First-principles data

PBE predicts that Ti2Sb in I4/mmm has a density of states within about 0.2 eV of the Fermi level of 0.958 states/eV per atom.
r²SCAN gives an isolated sheet of Si₃H (Cl substituted for the outermost H atoms) a calculated band gap of 1.19 eV.
r²SCAN gives monoclinic Ru₄Cu₃Al₃ intermetallic in C2/m an energy of formation of -0.19 eV/atom.
PBE predicts that a (112̄0)-oriented surface of rhombohedral ordered Si₀.₅Ge₀.₂₅Sn₀.₂₅ in R3m (8.2 Å thick hydrogen-passivated film) (remark: doubtful: it includes the strain energy of another functional's geometry) has a surface energy relative to the bulk and H2 molecules of 0.199 J/m².
MACE-MPA-0 (machine-learned potential) predicts that a (010)-oriented surface of orthorhombic nickel monophosphide in Pbca (6.9 Å slab) has a surface energy of 0.93 J/m2.
PET-MAD-S 1.6 (machine-learned potential) predicts that orthorhombic TaWN₂ (tantalum tungsten nitride) in Imm2 has a volume of 10.4 Å³/atom.
r²SCAN+rVV10 gives Ru in Cmcm a density of states within about 0.4 eV of the Fermi level of 0.770 states/eV per atom.
vdW-DF-C09 predicts that a (010)-oriented surface of monoclinic AlB₃N₃P in Cm (5.6 Å slab) has an ionization energy of 5.38 eV.
PBE gives monoclinic ordered W₀.₂₅Mo₀.₇₅S₂ in Pm (remark: doubtful: it includes the strain energy of another functional's geometry) an energy of formation of -0.92 eV/atom.
CHGNet 0.3.0 (machine-learned potential) gives a (101̄0)-oriented surface of hexagonal gallium(III) nitride (8.4 Å slab) a surface energy of 1.01 J/m2.
PET-OMAD-S (machine-learned potential) gives monoclinic W₂MoGeSi₅ in Cm a volume of 13.6 Å³/atom.
r²SCAN+rVV10 gives an isolated sheet of matlockite-type PbFBr (2-layer-thick film) an electron affinity of 4.21 eV.
PBE gives the point defect V_Si× in silicon-I (pure-element reservoirs, 32-atom supercell) a defect formation energy of 3.75 eV. When Si (Fd-3m) is measured, the vacancy formation energy is 4 eV (high-purity bulk, annealed in hydrogen).
vdW-DF-C09 gives an isolated sheet of alpha-molybdenum(VI) oxide in Pnma (2-layer-thick film) an ionization energy of 8.35 eV. As measured, MoO3 (Pnma) has an ionisation energy of 9.5 eV.
PBEsol gives a (010)-oriented surface of beta-cesium chromium trichloride (7.1 Å slab) (remark: not the ground state) a net moment of 0.80 μB/atom.
MACE-MPA-0+D3(BJ) (machine-learned potential) predicts that an isolated sheet of alpha-platinum(IV) oxide in P6₃mc (1-layer) has an energy of formation of -0.47 eV/atom.